First-principles data

When an O atom (bonded to 3 In and 1 Ga; to 2 In and 1 Ga without the defect; 2.59 Å from the defect) at interstitial H (charge -1; as H on metal; nearest metals Zn at 1.8 Å, In at 2.0 Å, Zn at 2.1 Å, Ga at 3.1 Å and Ga at 3.4 Å) in non-crystalline InGaZnO4 formed by cooling at 3 kelvin per picosecond is calculated with HSE06 on r²SCAN geometries (remark: such values missed their lab check; a learned potential made the glass; usually not the lowest form at this charge; includes a lasting rearrangement of the glass), the C_Q(¹⁷O) is 3.98 MHz.